{"compound": "α-aluminium oxide", "system": "Zr–H defect pair (Zr_Al–H_i), charge -2, spin 1, about C3 symmetry, nucleus: Zr with 1 H at 1.78 Å and 6 O at 2.15 to 2.26 Å, part of the defect and with the most spin", "method": "DD-PBE0 on HSE06 geometries", "remark": "hardly checked against measurements for such a metal; much of the isotropic part may be the PAW potential's error; the isotropic part is numerically unsure by about 3 MHz; the orbital term is left out, and may be large; the isotropic part lacks core polarization", "isotropic ⁹¹Zr HFCC [MHz]": 143}
{"compound": "the reaction TaF5* → TaF4* + F* on Al-terminated Al3Ta(110) precovered with 7.2 CH3 per nm²", "system": "1.4 nm² cell", "method": "harmonic transition-state theory on rev-vdW-DF2", "remark": "this method missed its lab check on clean surfaces' barriers; the layer has a lower arrangement that the search missed; the saddle has no imaginary mode on a rigid slab; the layer rearranges into a lower form than its reference; any barrier to entering the layer is left out; may be too fast, as any rise to the separated fragments isn't counted", "common logarithm of the reaction probability per surface collision from the gas phase at 300 °C, layer blocking not included": -4.2}
{"compound": "Mg3CdTe4", "space_group": "No. 215", "system": "As atom occupying a Mg lattice site, an ordered alloy, with the pure elements as reservoirs", "method": "r2SCAN+rVV10 with HSE06 band edges", "remark": "not checked against measurements", "formation energy ΔEf with the Fermi level at the center of the bandgap [eV]": 3.44, "most stable charge state with the Fermi level at midgap [e]": 1}
{"compound": "amorphous In-Ga-Zn oxide (In:Ga:Zn = 3:1:1)", "system": "O atom (bonded to 3 In and 1 Ga; 2.72 Å from the defect) at an O vacancy holding two H (charge 0; as two H on metals; the missing O was bonded to 4 In; nearest metals In at 2.1 Å, In at 2.2 Å, In at 2.4 Å, In at 2.6 Å and In at 3.8 Å)", "method": "LAK on r2SCAN geometries", "remark": "such values missed their lab check; a learned potential made the glass; the structure isn't a minimum in HSE06", "oxygen-17 quadrupolar coupling C_Q [MHz]": 1.49}
{"compound": "diamond cubic Si", "space_group": "Fd-3m", "system": "In on Si's site next to interstitial Cr, charge 0, spin 5/2, about C3v symmetry, nucleus: Si with 4 Si at 2.32 to 2.36 Å, 4.82 Å from the atom with the most spin, mean of 3 alike", "method": "hybrid DFT (HSE06)", "remark": "the isotropic part lacks core polarization", "A_iso(²⁹Si) [MHz]": -5.71, "anisotropic part b of the silicon-29 hyperfine interaction (where A∥ = a + 2b) [MHz]": -0.32}
{"compound": "Ti diffusion along the coincidence interface of Mo(001) with TiN(001)", "system": "matched at 8:9 surface cells, rotated by 45°, TiN strained by -0.7% and -0.7%", "method": "DFT-PBEsol", "remark": "the same calculation in r2SCAN missed its lab check; an idealized interface", "Ti_Mo–V_Mo pair migration barrier along [010] [eV]": 1.80, "Ti_Mo–V_Mo pair migration barrier along [-100] [eV]": 1.80, "Ti interstitial(cy) migration barrier along [010] [eV]": 2.09, "Ti interstitial(cy) migration barrier along [-100] [eV]": 2.09}
{"compound": "amorphous InGaZnO4 with 6.9 OH per nm²", "system": "band of the symmetric Si-Cl stretch of Cl bonded to Si (mixed with the skeletal bend at Si bonded to two Cl, O and Si; the 3rd highest in wavenumber of 3 such; one mode per cell) at the reacting site before the step O-Si(SiCl3)Cl2* + H2O → O-Si(SiCl3)Cl(OH)* + HCl (earlier: Si2Cl6 binds at O-H and loses Cl as HCl; SiCl3 = trichlorosilyl), 1.2 nm² cell", "method": "rev-vdW-DF2", "remark": "such values missed their lab check in r2SCAN+rVV10; one small patch, and a learned potential made the glass", "harmonic vibrational wavenumber ν̃ [cm-1]": 354}
{"compound": "non-crystalline HfOF2", "system": "ligand transfer F* + Sn(acac)2 → acac* + SnF(acac), which hands acac to a top Hf atom (originally bonded to 6 F), 1.39 nm² cell", "method": "RPBE//r2SCAN+rVV10", "remark": "r2SCAN+rVV10 missed its lab check on barriers; a lower path may exist; one site of one small amorphous model", "intrinsic activation energy (relative to the adsorbed reactant) [eV]": 0.15, "relative energy of the transition state, with the separated reactants as zero [eV]": 0.41, "Ea,rev (from the adsorbed products) [eV]": 0.57}
{"compound": "bimolecular gas-phase exchange NiHCl + BH3 → NiH2 + BH2Cl", "method": "collision-limit rate theory on ωB97M-V//ωB97X-D3(BJ)", "remark": "not checked against measurements; no saddle was found, and the real rate may be far lower; a ground state's spin is unsure; the pair may be trapped as a complex", "log10 of an upper limit on the rate constant (cm³ molecule⁻¹ s⁻¹) at 100 °C in the high-pressure limit": -16.1, "log10 of an upper limit on the rate constant (cm³ molecule⁻¹ s⁻¹) at 200 °C in the high-pressure limit": -14.6, "log10 of an upper limit on the rate constant (cm³ molecule⁻¹ s⁻¹) at 300 °C in the high-pressure limit": -13.6, "log10 of an upper limit on the rate constant (cm³ molecule⁻¹ s⁻¹) at 400 °C in the high-pressure limit": -12.9}
{"compound": "atomic H adsorbed on Ru(10-15) precovered with 0.6 cymene per nm²", "system": "1.69 nm² cell, cymene: p-cymene", "method": "optB88-vdW//rev-vdW-DF2", "remark": "the same calculation in rev-vdW-DF2 missed its lab check on clean surfaces; the search may have missed a lower arrangement of the layer; the clean surface's cell may differ in width", "shift in adsorption energy vs. the clean surface (positive if weaker) [eV]": -0.07}
{"compound": "monoclinic hafnium dioxide", "space_group": "No. 14", "system": "Lu–vacancy defect pair (Lu_Hf–Va_O), on the O site with 3 Hf neighbours at a mean 2.08 Å, net spin 0 μB at charge -1 and 1 μB at charge -2", "method": "DD-r2SCAN + one-dimensional multiphonon theory with HSE06 coupling", "remark": "the pair isn't bound at some charges; from an extrapolated curve; such values missed their lab check badly, and real capture can be far faster", "electron trapping cross-section at 300 K, direct multiphonon mechanism, trap charge -1 before capture [cm²]": 6.8e-17}
{"compound": "single Mn atom adsorbed on Ta(110) at a biaxial strain of −3%", "method": "transition-state theory on RPBE with r2SCAN+rVV10's prefactor", "remark": "not checked against measurements", "hop frequency per pathway in the easiest direction at 25 °C [s⁻¹]": 5.7e+07, "hop frequency per pathway in the easiest direction at 100 °C [s⁻¹]": 4.9e+08, "hop frequency per pathway in the easiest direction at 250 °C [s⁻¹]": 5.6e+09, "hop frequency per pathway in the easiest direction at 400 °C [s⁻¹]": 2.2e+10}
{"compound": "the reaction MoO2* → MoO* + O* on Mo(110) precovered with 7.1 C per nm²", "system": "1.12 nm² cell", "method": "optB88-vdW//rev-vdW-DF2", "remark": "the same calculation in rev-vdW-DF2 missed its lab check on clean surfaces' barriers; the layer has a lower arrangement that the search missed; the surface itself rearranges; the search may have missed a lower arrangement of the layer; may include a further rebuilding of the surface; the clean surface's value is doubtful", "coverage-induced shift of the transition-state energy from its clean-surface value, both relative to the gas phase [eV]": -0.05}
{"compound": "bixbyite In2O3", "space_group": "Ia-3", "system": "Mg on In's site next to Si on In's site, charge +1, spin 1/2, on the In site with 6 O at a mean 2.18 Å and the In site with 6 O at a mean 2.19 Å, about C1 symmetry", "method": "DD-PBE0 on HSE06 geometries", "remark": "a lower, rearranged state exists", "summed spin population Σρ(In) [electrons]": -0.02, "summed spin population Σρ(Mg) [electrons]": 0.00, "summed spin population Σρ(O) [electrons]": 1.03, "summed spin population Σρ(Si) [electrons]": -0.01}
{"compound": "zinc blende boron phosphide", "space_group": "No. 216", "system": "interstitial Ni, charge +1, 1 unpaired electron, no free-carrier scattering", "method": "r2SCAN + T-matrix and Boltzmann transport", "remark": "this method missed its lab check on dopants that give free carriers; leaves out scattering by the defect's spin or reorientation; sensitive to a small gap between the defect's levels", "number density of defects degrading the 300 K lattice thermal conductivity by 10% [cm⁻³]": 1.5e+18, "number density of defects degrading the 300 K lattice thermal conductivity by 50% [cm⁻³]": 3.7e+19}
{"compound": "a-GaZnO (Ga:Zn = 1:2)", "system": "Zn atom (bonded to 4 O; to 5 O without the defect; 3.98 Å from the defect) at an O vacancy holding two H (charge 0; as two H on metals; the missing O was bonded to 1 Ga and 3 Zn; nearest metals Zn at 2.0 Å, Ga at 2.2 Å, Zn at 2.3 Å, Zn at 2.3 Å and Ga at 3.3 Å)", "method": "DFT (r2SCAN)", "remark": "not checked against measurements; a learned potential made the glass; with the core hole its sign may differ", "initial-state Zn 1s core-level binding energy shift relative to the Zn average in the defect-free film [eV]": 0.17, "initial-state ΔBE(Zn 1s) vs. the same atom without the defect [eV]": -0.02}